Simulation summary

formula	space group	case	theory	result
BaIn2O4	R-3m	on the lattice of BaBi2O4	rev-vdW-DF2	shear modulus (VRH average) 24.04 GPa; VRH-averaged elastic modulus E 57.96 GPa; single-crystal elastic constant C11 48.78 GPa; single-crystal elastic constant C12 10.24 GPa; single-crystal elastic constant C13 22.17 GPa
Ba₄LiNb₂O₁₂Ta	I4/mmm	-	HSE06	mean atomic volume 14 A^3/atom